{"formula": "YPt3As", "sg": "I4mm", "xc": "MACE-MPA-0 (machine-learned potential)", "bulk modulus B0 [GPa]": 135}
{"formula": "Pt4Ag", "sg": "C2/m", "xc": "TM", "atomic volume [Å^3/atom]": 15.3}